First-principles data

gas-phase reaction cyclo[CH(SiH3)CHCHCHCH] → cyclo[C(SiH3)CHCHCHCH] + H by a collision-limit estimate on PBE0-D3(BJ) with Lindemann falloff (remark: not checked against measurements) -> log10 of an upper bound on the rate constant in s⁻¹ at 300 °C, in 100 Pa of N<sub>2</sub> -13.5
Cl<sub>2</sub> on an otherwise clean Co(0001) surface, coverage 1.19 per nm², reacted: split into 2 × Cl (on Co), 1 Cl-Cl bond opened by rev-vdW-DF2 (remark: the same calculation in r2SCAN+rVV10 missed its lab check) -> ΔE<sub>ads</sub>, reactive, from the gas phase (exothermic < 0) -4.70 eV
ligand redistribution SnCl<sub>4</sub>(g) + AlH<sub>3</sub>(g) → SnHCl<sub>3</sub>(g) + AlH<sub>2</sub>Cl(g) by ωB97X-D3(BJ) -> S(products) − S(reactants) at 298 K and 1 bar 26.0 J/(mol K), ZPE contribution to the enthalpy of reaction 4.8 kJ mol⁻¹
[Nb(C<sub>6</sub>H<sub>5</sub>O<sub>7</sub>)(OH)<sub>3</sub>]⁻ anion in water, distorted octahedral, singlet, ligand bound by 1 alcohol O and 2 carboxyl O, protonated at carboxyl O; ligand, in any protonation state: citrate by ωB97M-V/SMD//B3LYP-D4 with no outer waters -> ε<sub>HOMO</sub> -10.091 eV, E<sub>LUMO</sub> (possibly a diffuse state) 0.353 eV, ΔG<sub>solv</sub> (implicit solvent) -256.9 kJ mol⁻¹, molecular dipole moment referenced to the center of mass 8.66 D
SiH<sub>2</sub>I* → SiH<sub>2</sub>* + I* on the Si-terminated tetragonal MoSi<sub>2</sub>(112) surface by RPBE//rev-vdW-DF2 (remark: not checked against measurements) -> ΔE<sub>r</sub> (each adsorbed species calculated separately) -0.40 eV
low-density a-InGaZnO<sub>4</sub> (ρ = 5.53 g/cm³), O atom (bonded to 2 In and 1 Ga; 3.34 Å from the defect) at interstitial H (charge -1; as a hydroxyl; nearest metals Ga at 2.4 Å, Zn at 2.5 Å, Ga at 2.7 Å, In at 2.9 Å and Zn at 3.0 Å) by r2SCAN (remark: not checked against measurements; a learned potential made the glass; metals trap two of the electrons, and in HSE06 such forms are almost never as stable as charge +1; includes a lasting rearrangement of the glass; without the cell's charged background, about 0.2 eV higher per unit of positive charge; with the core hole its sign may differ) -> initial-state chemical shift of the O 1s binding energy from its mean in the defect-free film -0.55 eV, initial-state O 1s core-level binding energy shift relative to the same atom in the defect-free structure 0.01 eV
Mo(110) (clean surface), MoCl5 adsorbed on a full inhibitor layer of N,N-dimethylaniline (bound by PhNMe2 → C8H10N* + ½ H2; 2.0 per nm²), less one molecule per cell,, 1.54 nm² cell, gas at 10 Pa by transition-state theory on optB88-vdW//r2SCAN+rVV10 (remark: not checked against measurements; with estimated vibrations) -> log10 θ<sub>eq</sub> of the intact molecule at 400 °C, neglecting reactions 0.0
gaseous SiCl2(NHtBu), name: (tert-butylamido)dichlorosilicon by ωB97M-V without VV10//ωB97X-D3(BJ) (remark: not checked against measurements) -> isotropic static electronic polarizability 17.1 Å³
amorphous In-Ga-Zn oxide (In:Ga:Zn = 1:1:2), Ga atom (bonded to 5 O; 3.65 Å from the defect) at interstitial H (charge -1; as a hydroxyl; nearest metals Zn at 2.4 Å, Zn at 2.4 Å, Zn at 2.5 Å, Ga at 2.8 Å and In at 3.0 Å) by HSE06 on r2SCAN geometries (remark: such values missed their lab check; a learned potential made the glass; it may ionize in a larger cell; metals trap two of the electrons, and in HSE06 such forms are almost never as stable as charge +1) -> quadrupole interaction constant C_Q of the ⁷¹Ga nucleus -17.7 MHz
B<sub>4</sub>Y [P4/mbm, No. 127], r2SCAN structure by HSE06 -> average Fermi velocity 7.64 ×10⁵ m/s
Al<sub>3</sub>Ni<sub>5</sub> [Cmmm, No. 65], Ni self-interstitial, with the a axis shorter than b by PBEsol + dilute-defect thermodynamics (remark: not checked against measurements; a host atom left its site as it relaxed; may not be converged with the cell's size) -> effective defect formation energy in the stoichiometric compound at low temperature 3.75 eV
a free-standing (010) film of 6 cation layers cut from monoclinic (P21/c) Hf0.5Zr0.5O2, Hf and Zr in alternate planes, with 1 × (O replaced by NH) on each face per 27 Å² cell by r2SCAN on r2SCAN+rVV10 geometries (remark: not checked against measurements; sensitive to the arrangement of H) -> absolute difference in E<sub>vac</sub> between the top and bottom surfaces 0.01 eV